Calculated properties

Compound & Symmetry & Case & Functional & Remark & ¹⁷⁷Hf isotropic hyperfine parameter a$_{iso}$ [MHz] & ¹⁷⁷Hf anisotropic hyperfine parameter b (A∥ = a + 2b) [MHz] \\
\hline
monoclinic HfO2 & P21/c & interstitial Ru, charge +1, spin 1/2, about Ci symmetry, nucleus: Hf with 7 O at 2.07 to 2.26 Å and 1 Ru at 2.52 Å, 2.52 Å from the atom with the most spin, mean of 2 alike & r2SCAN on HSE06 geometries & hardly checked against measurements for such a metal; the isotropic part lacks core polarization & -1.87 & 0.30 \\